Computed values

Ru(cymene)(chd) adsorbed on Ru(0001) precovered with 5.0 H per nm², 1.59 nm² cell, chd: 1,3-cyclohexadiene, cymene: p-cymene
functional: r2SCAN+rVV10//rev-vdW-DF2
remark: the same calculation in rev-vdW-DF2 missed its lab check on clean surfaces; the search may have missed a lower arrangement of the layer
E_ad (negative = bound): -2.20 eV
shift in adsorption energy vs. the clean surface (positive if weaker): 0.14 eV

InGaZnO4 (P2/m), N on O's site, with its cations ordered, on the O site with 3 In + 1 Zn neighbours at a mean 2.12 Å, net spin 1 μB at charge +4 and 2 μB at charge +3, in a metastable form at charge +3
functional: DFT (r2SCAN)
remark: it has rearranged away from the named sites; one charge is never the lowest (negative U); an unsure charge correction
ΔQ (+4/+3): 4.80 amu^½ Å
maximum atomic displacement between charge states +4 and +3: 0.47 Å

monoclinic HfO2(-111) hydroxylated to 2.3 bridged and 2.3 terminal OH groups/nm², C atom (bonded to F and 2 C, and to Hf of the surface) of intact adsorbed hexafluorobutadiene, adsorbate coverage of 0.76 per nm²
functional: PBEsol ΔSCF on r2SCAN+rVV10 geometries
remark: its lab check passed, but had no case like this; a bond of the surface opens
C 1s core ionization energy (relative to the vacuum level of the surface with no adsorbate, calibrated using one experimental peak): 290.92 eV

noncrystalline SiO2 surface with 4.1 OH per 100 Å², etch step (*O)2Si(OH)2 + H2O(g) + H2O(g) → (*O)Si(OH)3 + *OH + H2O(g) (H2O breaking the Si-O back bond, with a second H2O as the proton's relay; once the site has reacted with 1 H2O), four-coordinate Si site, Si-O = 1.62/1.63/1.63/1.64 Å in the initial state, 1.63 Å bond dissociates, 1.45 nm² periodic cell
functional: HSE06-D3(BJ)//r2SCAN+rVV10 with a CCSD(T) cluster correction
remark: r2SCAN+rVV10 missed its lab check on barriers; a higher saddle may lie on the way; one patch of a glass that a learned potential made; one site of one small amorphous model; the surface is metastable, as it has a lower form
ΔE‡ relative to the adsorbed reactants: 1.41 eV
TS energy relative to isolated reactants: 0.13 eV
E(TS) − E(adsorbed products): 0.98 eV